At the r2SCAN level, Al₄Zr₁₂N₉ (P6̄2m) shows a net magnetic moment μ of 0.00 Bohr magnetons per atom.
At the r2SCAN level, TlLa₂BiO₇ (Imma) shows a net magnetic moment μ of 0.00 Bohr magnetons per atom.
According to r²SCAN+rVV10, Sc3Ta3Os8Sn2 (Pm-3m) has a net magnetic moment μ of 0.00 Bohr magnetons per atom.
According to r²SCAN+rVV10, CuHgBeAlTe₄ (Pc) has a net magnetic moment μ of 0.00 Bohr magnetons per atom.
According to HSE06+D3, Tl₂WOS₃ (Pnma) has a net magnetic moment μ of 0.00 Bohr magnetons per atom.
According to optB86b-vdW, SnSb₂Te₄ (R3̄m) has a net magnetic moment μ of 0.00 Bohr magnetons per atom.
At the r²SCAN+rVV10 level, Rb₂Sn₂O₃ (R3̄m) shows a net magnetic moment μ of 0.00 Bohr magnetons per atom.
At the r2SCAN level, γ′-Ni₃Ga shows a net magnetic moment μ of 0.24 Bohr magnetons per atom. Experimentally, Ni3Ga (Pm-3m) has a saturation moment per atom of 0.029 μB (doped with 0.1 at.% Fe; printed per Fe atom, magnetization).
At the r2SCAN level, Sc₂Zr₄Pb₂C₅ (P3̄m1) (remark: the magnetic order is undecided) shows a net magnetic moment μ of 0.02 Bohr magnetons per atom.
According to r2SCAN, RuOs3 (P63/mmc) has a net magnetic moment μ of 0.00 Bohr magnetons per atom.
At the r²SCAN+rVV10 level, Rh₂Ge₃Te₃ (R3̄) shows a net magnetic moment μ of 0.00 Bohr magnetons per atom.
At the r2SCAN level, Pt₅CuGe₃ (I4̄m2) shows a net magnetic moment μ of 0.00 Bohr magnetons per atom.